{"compound": "Sr2La3Nb3O14", "space_group": "C2", "method": "HSE06", "computed least direct gap [eV]": 4.82, "density [g/cm³]": 5.70, "energy above competing phases [meV/atom]": 18}
{"compound": "boron monosulfide", "space_group": "P3̄m1, No. 164", "method": "HSE06", "computed least direct gap [eV]": 4.30}
{"compound": "LiAlC₂N₄", "space_group": "Pbcn, No. 60", "method": "B3LYP", "computed least direct gap [eV]": 5.30, "density [g/cm³]": 2.33, "energy above competing phases [meV/atom]": 64}
{"compound": "GaAl4As5", "space_group": "R3m", "method": "HSE06", "computed least direct gap [eV]": 2.08, "computed band gap with spin-orbit coupling [eV]": 1.97, "density [g/cm³]": 4.00, "energy above competing phases [meV/atom]": 3}
{"compound": "Cr₂Zn₂NaO₁₀H₃", "space_group": "C2/m, No. 12", "method": "HSE06", "computed least direct gap [eV]": 3.83}
{"compound": "PtK₂H₄", "space_group": "P4/mmm, No. 123", "method": "HSE06", "computed least direct gap [eV]": 2.30}
{"compound": "Cu2TiTe3", "space_group": "Pmmn", "method": "r2SCANh", "computed least direct gap [eV]": 1.16, "density [g/cm³]": 5.64, "energy above competing phases [meV/atom]": 29}
{"compound": "WSnBa₂O₆", "space_group": "R3, No. 146", "method": "r2SCAN", "computed least direct gap [eV]": 2.24}
{"compound": "MgRb₂GeTe₄", "space_group": "C2, No. 5", "method": "r2SCAN+rVV10", "computed least direct gap [eV]": 1.66}
{"compound": "CdMgSb₄", "space_group": "F222, No. 22", "method": "HSE06", "computed least direct gap [eV]": 1.17}
{"compound": "germanium ditelluride", "space_group": "I4̄2d, No. 122", "method": "HSE06", "computed least direct gap [eV]": 1.59}
{"compound": "InGe3Te", "space_group": "P3m1", "method": "HSE06", "computed least direct gap [eV]": 0.19, "computed band gap with spin-orbit coupling [eV]": 0.00}